{"formula": "Ti₃TaNb", "case": "(110)-oriented film, thickness: approx. 10 Å, indexing: ordered cell, substitution: Sc for outermost Nb", "xc": "HSE06", "electronic density of states near the Fermi level (within about 0.2 eV) [states/eV per atom]": 1.034}
{"formula": "monoclinic InAuNiSn(010)", "sg": "C2/m", "case": "slab thickness = 6.2 Å", "xc": "SOGGA", "electronic density of states near the Fermi level (within about 0.2 eV) [states/eV per atom]": 0.534}